First-principles data

Fr2AgInCl6 [Fm-3m], neutral Cl vacancy, 40-atom cell / r2SCAN / mean radial displacement of the defect's first coordination shell (positive outward): 0.059 Å / max. displacement of host atoms: 0.154 Å
TaW2MoGe8 [Pm], neutral Ge vacancy (site 2 of 8), 24-atom cell / PBEsol / mean radial displacement of the defect's first coordination shell (positive outward): -0.050 Å / max. displacement of host atoms: 0.260 Å
ScTiCu4GaAl [P4/mmm], neutral Al vacancy, 32-atom cell / r2SCAN / mean radial displacement of the defect's first coordination shell (positive outward): -0.077 Å / max. displacement of host atoms: 0.088 Å
Sn2Ge3C [Cm], neutral Ge vacancy (next to 1 C), 30-atom supercell / r2SCAN / mean radial displacement of the defect's first coordination shell (positive outward): 0.051 Å / max. displacement of host atoms: 1.853 Å